Calculations on a slab model of the orthorhombic Pca21 Hf0.5Zr0.5O2 (110) surface (free-standing, 8 cation layers) (polar axis c, Hf and Zr in alternate planes, with 3 H2O taken up on each face per 37 Å² cell) with one-shot HSE06 on r2SCAN+rVV10 orbitals and geometries (remark: the same calculation in r2SCAN+rVV10 missed its lab check) yield a surface energy σ (mean of both faces, relative to the crystal and free H2O at 0 K) of -0.27 J/m^2 and a ΔE_ads per H2O vs. the bare slab (exothermic if negative) of -1.424 eV. Calculations on a free-standing (010) film of 6 cation layers cut from polar orthorhombic (Pca21) ZrO2 (polar axis c, with 1 × (3 O replaced by 2 N) on each face per 27 Å² cell) with r2SCAN on r2SCAN+rVV10 geometries (remark: not checked against measurements) yield a surface energy σ (mean of both faces, relative to the crystal and free NH3 and H2O at 0 K) of 4.82 J/m^2, an E_form referenced to monoclinic P21/c bulk and free molecular NH3 and H2O at 0 K of 1394.2 meV per cation, a ΔE_bulk of the parent phase relative to the m-phase (P21/c) of 50.0 meV per cation, an oxygen-to-nitrogen exchange reaction energy of the bare film with NH3, evolving H2O, per 3 O replaced by 2 N (negative when favoured) of 4.949 eV and an absolute value of the vacuum-level discontinuity across the film of 0.00 eV. Calculations on a slab model of the monoclinic HfO2 (001) surface (P21/c, free-standing, 6 cation layers) (in-plane lattice relaxed, with areas as cut, bare) with LDA on r2SCAN+rVV10 geometries (remark: not checked against measurements) yield a surface energy σ (mean of both faces) of 1.76 J/m^2, a ΔE vs. bulk monoclinic (P21/c) of 481.8 meV per cation and an absolute value of the vacuum-level discontinuity across the film of 0.00 eV.